First-principles data

PBE gives RbAu in Pm-3m (+2.25% biaxial strain in the (001) plane, other dimensions held) a strain energy of 3.000 meV per atom and an average of the two in-plane principal stresses (tension taken as positive) of 0.590 GPa. MACE-MPA-0 (machine-learned potential) predicts that cubic LaAlO3 (uniaxial strain ε = -3% along [110]) has a strain energy of 10.55 meV per atom and a uniaxial stress (tension positive) of -10.29 GPa. bond-order (force field) gives Cd2SeTe in R3m ((0001) in-plane biaxial strain of +2%) a strain energy of 6.183 meV per atom and an average of the two in-plane principal stresses (tension taken as positive) of 1.582 GPa. r2SCAN gives HfTiO4 in Cm ((010) in-plane biaxial strain of +1%) a strain energy of 2.599 meV per atom and an average of the two in-plane principal stresses (tension taken as positive) of 3.356 GPa. optB88-vdW predicts that 2H-WSe2 ((0001) in-plane biaxial strain of -2%) has a strain energy of 11.94 meV per atom and an average of the two in-plane principal stresses (tension taken as positive) of -4.635 GPa. non-SCC DFTB (tight binding) predicts that alpha-quartz SiO2 in P3221 (-4.5% biaxial strain parallel to (0001), zero out-of-plane strain) has a strain energy of 13.38 meV per atom and an average of the two in-plane principal stresses (tension taken as positive) of -4.323 GPa. PET-OMAD-S (machine-learned potential) predicts that SrPbTi2O6 in I-42m ((001) in-plane biaxial strain of -1%) has a strain energy of 2.346 meV per atom and an average of the two in-plane principal stresses (tension taken as positive) of -3.120 GPa. PBE predicts that α-Ga2O3 in R-3c (uniaxial strain ε = +2.4% along [0001]) has a strain energy of 4.788 meV per atom and a uniaxial stress (tension positive) of 6.476 GPa. Stillinger-Weber (force field) gives a nanosheet of MoSeTe (both in-plane lattice constants changed by +1%) a strain energy of 2.447 meV per atom and a mean normal membrane stress (tension positive) of 1.123 N/m. GFN1-xTB (tight binding) predicts that Ir7Pt in Cmmm ((010) in-plane biaxial strain of +2.4%) has a strain energy of 17.44 meV per atom and an average of the two in-plane principal stresses (tension taken as positive) of 6.158 GPa. SevenNet-0+D3(BJ) (machine-learned potential) gives Ba2ZrTiO6 in P4/mmm (-0.8% biaxial strain in the (110) plane) a strain energy of 1.901 meV per atom and an average of the two in-plane principal stresses (tension taken as positive) of -2.768 GPa. PBE predicts that LiAg3Cl4 in P-43m (-3% biaxial strain parallel to (001), zero out-of-plane strain) has a strain energy of 9.480 meV per atom and an average of the two in-plane principal stresses (tension taken as positive) of -1.952 GPa. MACE-MPA-0 (machine-learned potential) gives CoNiTi2O6 in R3 (uniaxial ε_[0001] = +1.5%, ε⊥ = 0) a strain energy of 1.963 meV per atom and a uniaxial stress (tension positive) of 4.000 GPa. PBE gives KNbO3 in Pm-3m (uniaxial strain ε = +1.2% along [111]) a strain energy of 1.306 meV per atom and a uniaxial stress (tension positive) of 2.853 GPa. PBE predicts that VWC2 in P-6m2 (shear strain of +2.25% between the [1-100] and [0001] directions) (remark: doubtful: it includes the strain energy of another functional's geometry) has a strain energy of 2.425 meV per atom. SevenNet-0 (machine-learned potential) predicts that rock salt ScSb in Fm-3m (uniaxial strain ε = +1% along [001]) has a strain energy of 0.650 meV per atom and a uniaxial stress (tension positive) of 0.796 GPa.